DFT results

monoclinic HfO2 [P21/c, monoclinic], (Cu(i) + N(O)) complex, charge -1, spin 1/2, on the O site with 4 Hf at a mean 2.20 Å, about C1 symmetry, nucleus: Hf with 7 O at 2.03 to 2.29 Å, 4.3 Å from the atom with the most spin; DD-PBE0 on HSE06 geometries (remark: this charge is never the stable one); atomic spin population (Voronoi partitioning): 0.016 electrons
4H-SiC, (Sc(Si) + Mg(Si)) complex, 4H polytype, charge -1, spin 1, on the hexagonal site of Si and the quasi-cubic site of Si, about C1 symmetry, nucleus: Sc with 4 C at 2.10 to 2.18 Å, part of the defect, 2.1 Å from the atom with the most spin; PBEsol on HSE06 geometries (remark: the ground state is unsure); atomic spin population (Voronoi partitioning): 0.083 electrons
diamond cubic Si, (Sb(Si) + S(Si)) complex, charge 0, spin 1/2, about C3v symmetry, nucleus: Si with 4 Si at 2.36 Å, 4.46 Å from the atom with the most spin, mean of 3 alike; r²SCAN on HSE06 geometries (remark: the cell is far too small for this state); atomic spin population (Voronoi partitioning): 0.002 electrons